DFT results

We ran r2SCAN on fcc Li and found that its phonon-limited resistivity at 300 K is 9 μΩ cm. Measurements on Li (Im-3m) find a resistivity of 8.47 μΩ cm (273 K, printed as conductivity).
When TiWMoAl5 (P4/mmm) is calculated with PET-OMat-S (machine-learned potential), the bulk modulus is 135 GPa.